When Al₂NiFe (Fm3̄m) (double counting: fixed, kelvin: 600) is calculated with PBEsol+DMFT at 600 K with a fixed double counting, paramagnetic, the band gap of the paramagnetic state from DMFT is 0.0 eV, the DMFT mass enhancement 1/Z is 1.8, the γ per formula unit (DMFT) is 10.7 mJ/(mol K²), the largest dynamically screened local magnetic moment along a single axis in the paramagnetic phase (DMFT) is 0.5 μB and the largest equal-time local moment ⟨m_z²⟩^(1/2) from dynamical mean-field theory (DMFT) is 1.68 μB.